Calculated properties

MgHg₃Se₃Te (P3m1) by AM05 (remark: without LO-TO splitting) => highest optical phonon frequency at Γ 276 cm-1
Rb₅NaC₂O₆F₂ (Pm) by SevenNet-l3i5 (machine-learned potential) => average volume per atom 19 Å³/atom
Hg₂Te₂Se₃S (Cm) by r2SCAN+D4 (remark: doubtful: it includes the strain energy of another functional's geometry) => formation energy per atom -0.1 eV per atom
YInCO (R-3m) by SOGGA => formation energy per atom -1.1 eV per atom
PtPd₃ (Pmm2) by HSE12s (remark: doubtful) => D(E) averaged from about 0.2 eV below to about 0.2 eV above E_F 0.879 states/eV per atom, average v_F 4.933 10⁵ m/s
LaYAuZn (F-43m) by GGA-PBEsol (remark: without LO-TO splitting) => highest optical phonon frequency at Γ 130 cm-1
NiAuPb₂ (P-3m1), -2.4% biaxial strain in the (10-10) plane by HSE (remark: without LO-TO splitting) => highest optical phonon frequency at Γ 225 cm-1
AgCu₂GaO₄ (I-42m) by r²SCAN => largest local spin magnetic moment μ_spin 0.672 μB